Q: What does rev-vdW-DF2 give for the reaction Rh(Me-amd)(CO)2* → Rh(CO)2* + Me-amd* on Rh(111) (Me-amd: N,N'-dimethylacetamidinate)?
A: The Rh-N distance in the transition state (breaking bond) is 2.07 Å, the magnitude of the transition state's imaginary frequency (rigid slab) is 54 cm-1, the net Bader charge on the adsorbate in the transition state is -0.45 e and the zero-point correction to the forward barrier is -0.02 eV.